Computed values

* ordered PbS₀.₈Se₀.₂ [C2/m, #12], (100) surface plane, 18.5 Å film: PW91 ionization energy 4.57 eV
* ordered In₀.₂₅Ga₀.₅Al₀.₂₅Sb [Pmm2, #25], neutral In on the Ga site (site 2 of 2), 32-atom cell, from the pure elements: LDA (remark: doubtful: it includes the strain energy of another functional's geometry) formation energy 0.03 eV
* O3-NaCrO2 [R-3m]: PBEsol (remark: not the ground state) computed widest band gap in the vicinity of the Fermi level 1.202 eV, computed gap between the highest occupied and lowest unoccupied levels 1.202 eV
* TiS2 [I-42d], (110) surface, 9.5 Å film: PET-MAD-S 1.6 (machine-learned potential) surface energy σ 0.09 J m⁻²
* NiB [Cmcm], (001) surface, 8.9 Å film: PBE surface energy σ 2.48 J m⁻²
* ordered W₀.₂₅Mo₀.₇₅S₂ [Pmm2, #25]: r²SCAN+D3(BJ) a 3.169 Å, cell parameter along the b axis 12.34 Å, unit cell dimension c 5.490 Å
* ordered Sc₀.₆In₀.₄N [R3̄m, #166], neutral vacancy on the N sublattice (site 3 of 3), 30-atom cell: PBE average nearest-neighbor outward relaxation at the defect site 0.100 Å, largest host-atom relaxation distance 0.105 Å
* Ta2Te2SeS [P3m1]: LDA electronic DOS in a window of about ±0.4 eV centered on the Fermi energy 0.562 states/eV per atom
* Mn₉Cu₃CN₂ [P3̄m1, #164]: PET-OMat-S (machine-learned potential) heat of formation -0.11 eV per atom
* TiTaAl4 [Amm2]: SevenNet-l3i5 (machine-learned potential) heat of formation -0.39 eV per atom
* NbSnS₄ [P3m1, #156]: rev-vdW-DF2 electronic DOS in a window of about ±0.4 eV centered on the Fermi energy 0.329 states/eV per atom
* TaNbC [P3m1, #156], (112̄0) surface plane, 4.7 Å film: PBEsol mean distance to the closest neighbouring atom 2.092 Å, slab thickness d between the centres of the outermost atoms 2.965 Å, min. internuclear distance 2.063 Å